Q: What does DFT-PBEsol give for a Zn(Al) center (next to 1 As and 3 P) in Al2PAs [R3m, no. 160] (biaxially strained by +4.5% in the (0001) plane ({111} in cubic notation), substituted fraction 1/14)?
A: The substitutional energy is 1.35 eV.

Task: estimate the DFT-PBE result for Zn substituting for Pt in orthorhombic PtSi [Pnma] (1 in 16).
Answer: substitutional energy 2.21 eV